* Ga2AlP2As in P-3m1: LDA density of states N(E) averaged over approximately EF ± 0.2 eV 0.433 states/eV per atom
* Ta2Nb4CN2 in C2: r2SCAN+SOC calculated electronic band gap 0.0 eV
* Hf2NbIrO8 in Cmm2: PET-MAD-S 1.6 (machine-learned potential) arithmetic mean of the Voigt and Reuss shear moduli 84.90 GPa, VRH-averaged elastic modulus E 225.9 GPa, polycrystalline Poisson's ratio ν (Hill average) 0.330, isotropic aggregate VP 6.128 km/s, polycrystalline transverse sound velocity 3.084 km/s, ΘD (elastic) 450.5 K
* TaPd2 in Immm, (100) in-plane biaxial strain of -2.25%: HSE06 calculated electronic band gap 0.0 eV
* MgZn6In in P-6m2, fixed MgCu6In cell: r2SCAN+rVV10 density of states N(E) averaged over approximately EF ± 0.2 eV 0.262 states/eV per atom
* Rb2AuCl in R-3m: SG4 cell volume per atom 39 Å³ per atom
* Ti2Cu2InGa in P-6m2: optB88-vdW (remark: doubtful: it includes the strain energy of another functional's geometry) ΔHf -0.2 eV atom⁻¹
* ScHfN in P-6m2: r2SCAN out-of-plane (c-axis) ρλ product 32.21 10⁻¹⁶ Ω m²